First-principles data

Q: What does rev-vdW-DF2 give for the band of the C-C stretch of CH bonded to two C and Hf (the higher in wavenumber of 2 such; 2 modes per cell) at the reacting site before the step O-Hf(C5H5)(OH)2* + H2O → O-Hf(OH)3* + CpH (earlier: HfCp(NMe2)3 binds at O-H and loses NMe2 as HNMe2, then H2O replaces the grafted group's NMe2 with OH, releasing HNMe2 (twice)) on α-cristobalite SiO2(101) with 4.9 single silanols per nm² (1.6 nm² cell) (remark: not checked against measurements)?
A: The infrared intensity (per cell, field normal to the surface) is 0.0 km/mol.